Calculated properties

[r2SCAN] Ta6NbW2 [C2/m]: Vzz at the Nb nucleus = -4.48 ×10²¹ V/m², EFG asymmetry parameter η at the Nb site = 0.32, Nb quadrupolar coupling magnitude = 34.7 MHz, max. NQR freq. (Nb) = 5.73 MHz, Vzz at the W nucleus = -5.19 ×10²¹ V/m², EFG asymmetry parameter η at the W site = 0.33
[r²SCAN+rVV10 shifted to the HSE06 gap] tetragonal C29H28O4 [I-4]: energy at which direct absorption first reaches 1 per micrometre = 4.82 eV, calculated absorption threshold measured from the band-gap energy = 0.01 eV, energy at which direct absorption first reaches 10 per micrometre = 4.98 eV, α_dir(589 nm) = 0.00 per μm, photovoltaic efficiency limit of a 0.5 μm film from direct optical transitions = 0.0 %